crystal  space group  system  theory  result
InAlO3  -  sheet, two layers, turned 180°, O over Al  PBE+D3(BJ)  computed E_gap 0.0 eV
orthorhombic Ge2 Pt1 Ti1  Pmn2_1  -  DFT-PBEsol  lattice parameter a 3.697 Å; lattice constant b 5.612 Å; lattice parameter c 6.264 Å; density ρ 9.920 g/cm3; average nearest-neighbor distance 2.561 Å; average distance d_avg from Ge to the 8 nearest atoms 2.658 Å
SnBiSbTe4  -  sheet, two layers, turned 180°, Te over Te  DFT (LDA)  computed E_gap 0.5 eV
ZrSnS2SeTe  P3m1  1 + 1 superlattice  PBE+D3(BJ)  ΔEf -0.8 eV per atom